Computed values

[r²SCAN] LiPd2Au9 in P-3m1 (remark: without LO-TO splitting): top zone-centre optical mode = 275 1/cm
[HSE] LuBiO4 in C2/c, in the ScBiO4 lattice (remark: without LO-TO splitting): top zone-centre optical mode = 715 1/cm
[GGA-PBEsol] NbVW in I4mm (remark: without LO-TO splitting): top zone-centre optical mode = 262 1/cm
[HSE] NbRh3Cd2 in P4/mmm (remark: without LO-TO splitting): top zone-centre optical mode = 224 1/cm
[LDA] Sn2GeSSe5 in P3m1 (remark: without LO-TO splitting): top zone-centre optical mode = 310 1/cm
[r²SCAN] L12 NbRu3 in Pm-3m, -0.8% equibiaxial strain in (111) (remark: without LO-TO splitting): top zone-centre optical mode = 211 1/cm
[r²SCAN] Ca2Se3 in I41md (remark: without LO-TO splitting): top zone-centre optical mode = 260 1/cm
[r²SCAN] Nb4Rh4Sn3Sb in P-43m, in the Nb4Rh4Bi3Sb lattice (remark: without LO-TO splitting): top zone-centre optical mode = 197 1/cm
[r²SCAN] TiSiC2 in P-4m2, +1.6% uniaxial strain parallel to [100] (remark: without LO-TO splitting): top zone-centre optical mode = 763 1/cm
[GGA-PBEsol] Mn2Ge in P63/mmc, shear strain of +1.5% between the [0001] and [11-20] directions (remark: without LO-TO splitting): top zone-centre optical mode = 306 1/cm
[rVV10] Ta2Se in P4/nmm (remark: without LO-TO splitting): top zone-centre optical mode = 203 1/cm
[PET-OMat-S (machine-learned potential)] Fe5Ni in P4/mmm, +3% uniaxial strain parallel to [001] (remark: not the ground state; without LO-TO splitting): top zone-centre optical mode = 289 1/cm
[r²SCAN] Rb2SrCd2S4 in C2/m (remark: without LO-TO splitting): top zone-centre optical mode = 295 1/cm
[SevenNet-l3i5 (machine-learned potential)] Ru4Al3In9 in P1, +2.4% biaxial strain in the (001) plane (remark: without LO-TO splitting): top zone-centre optical mode = 332 1/cm
[MACE-MPA-0 (machine-learned potential)] W4V2CN in P-3m1 (remark: without LO-TO splitting): top zone-centre optical mode = 515 1/cm
[GGA-PBEsol] Lu2Ge2O7 in Fd-3m, in the Lu2Si2O7 lattice (remark: without LO-TO splitting): top zone-centre optical mode = 870 1/cm